1. scheelite SrWO₄ (I4₁/a): r2SCAN0 E_f -2.83 eV atom⁻¹; vs experiment: formation enthalpy = -1656 kJ/mol (tetragonal)
2. RbCu₂VS₄ (Ama2): rVV10 E_f -0.86 eV atom⁻¹
3. CaZnOS (P6₃mc): BEEF-vdW E_f -1.93 eV atom⁻¹
4. cementite (Fe₃C) (Pnma), at the r2SCAN geometry: RPA E_f 0.05 eV atom⁻¹; vs experiment: formation enthalpy = 24.996 kJ/mol (298 K)